{"formula": "ZrNb2Mn", "sg": "Immm", "xc": "r2SCAN+rVV10", "DOS near E_F (about ±0.2 eV) [states/eV per atom]": 0.723, "average Fermi velocity [10⁵ m/s]": 4.293}
{"formula": "Li2InGaTe4", "sg": "I-4", "case": "at 8 GPa", "xc": "HSE", "computed band-gap energy [eV]": 2.38}